Within r²SCAN, Ba8Pd2Pt [C2/m] is found to have a mean Bader atomic volume of barium of 46.6 Å3, a mean Bader atomic volume of palladium of 48.6 Å3 and a mean Bader atomic volume of platinum of 48.0 Å3.
Ra2PdO4 (radium palladium oxide) [I4/mmm] was studied in r²SCAN, where its mean Bader atomic volume of radium equals 26.3 Å3, its mean Bader atomic volume of palladium equals 11.1 Å3 and its mean Bader atomic volume of oxygen equals 13.2 Å3.